With MACE-MPA-0 (machine-learned potential), we obtain for KRb2MoSe4 (I-42m) (remark: doubtful: the cell and its end members may not have kept one structure) an energy of mixing ΔE$_{mix}$ (reference states: K$_3$MoSe$_4$ and Rb$_3$MoSe$_4$, both in space group I-43m) of -0.627 meV atom⁻¹.